Computed values

| formula | symmetry | functional | formation energy [eV per atom] |
|---|---|---|---|
| tetragonal LiMgNiMoO₄ | I4̄m2 | r²SCAN+U | -2.08 |